| Compound | Space group | Theory | Average electron effective mass [m_0] |
|---|---|---|---|
| scandium oxysulfide | Fddd, orthorhombic | DFT-r2SCAN | 1.20 |
| Cu1 Ni2 O6 Sb1 | R3, rhombohedral | r2SCAN+U | 8.60 |